First-principles data

According to r²SCAN, B2 IrY [Pm-3m] has a ρ of 11.70 g cm⁻³, a formation energy with respect to competing phases of 0 meV per atom, a cohesive energy of 6.48 eV atom⁻¹ and a density of states at the Fermi level of 0.25 per eV per atom.

According to r2SCAN+rVV10, K2PdSeS [C2/m] has a ρ of 3.92 g cm⁻³, a formation energy with respect to competing phases of 6 meV per atom and a cohesive energy of 3.48 eV atom⁻¹.

At the r2SCAN+rVV10 level, cubic zirconium monogermanide [Fm-3m] shows a ρ of 6.70 g cm⁻³, a formation energy with respect to competing phases of 33 meV per atom, a cohesive energy of 5.89 eV atom⁻¹ and a density of states at the Fermi level of 0.20 per eV per atom.

At the r²SCAN level, monoclinic WTeO5 [P21] shows a ρ of 6.04 g cm⁻³, a formation energy with respect to competing phases of 16 meV per atom and a cohesive energy of 5.25 eV atom⁻¹.

At the r²SCAN level, orthorhombic Sn2TmLi [Cmcm] shows a ρ of 7.51 g cm⁻³, a formation energy with respect to competing phases of 157 meV per atom and a density of states at the Fermi level of 0.35 per eV per atom.

At the r²SCAN level, monoclinic nitrate of potash [C2/m] shows a ρ of 2.15 g cm⁻³ and a cohesive energy of 3.88 eV atom⁻¹. When KNO3 (Pnma) is measured, the density is 2.1 g/cm³ (specific gravity) and the cohesive energy is 1804.1 kJ/mol, or 3.7396 eV per atom (298 K).

At the r²SCAN level, tetragonal CdLi2GeO4 [I-4] shows a ρ of 4.60 g cm⁻³, a formation energy with respect to competing phases of 43 meV per atom and a cohesive energy of 4.33 eV atom⁻¹.

According to r2SCAN+U, tetragonal MnLi3OF3 [P4/nmm] has a ρ of 3.38 g cm⁻³ and a formation energy with respect to competing phases of 44 meV per atom.

According to r²SCAN, MgZn(SeO3)2 [P21/c] has a ρ of 5.00 g cm⁻³, a formation energy with respect to competing phases of 41 meV per atom and a cohesive energy of 3.98 eV atom⁻¹.

According to r²SCAN, rhombohedral SrTl2S2 [R-3m] has a ρ of 6.17 g cm⁻³, a formation energy with respect to competing phases of 1 meV per atom and a cohesive energy of 3.62 eV atom⁻¹.

At the r2SCAN+rVV10 level, SrLaPtAs [R3m] shows a ρ of 7.13 g cm⁻³ and a cohesive energy of 5.08 eV atom⁻¹.

At the r²SCAN level, tetragonal NaBCl4 [I41/a] shows a ρ of 1.93 g cm⁻³ and a cohesive energy of 3.47 eV atom⁻¹.